Simulation summary

At the HSE06 level, BaMo2TeO9 in P2_1, No. 4 shows a calculated band gap of 4.09 eV.
According to r²SCAN, CaSb4Te7 in P-3m1, No. 164 has a volume of 34.1 Å³/atom.
At the r²SCAN level, Sr3Pd3Ga2 in Pnma shows a swelling on filling with H of 2.3 %, a mean binding energy of H in the voids of 0.50 eV, a H atoms taken up per formula unit of 1, an energy above rivals once filled with H of 31 meV per atom and a volume that each H atom adds of 4.47 Å³.
According to r²SCAN+rVV10, the (041) surface of GdCrB4 in Pbam has a surface energy of 2.83 J/m2.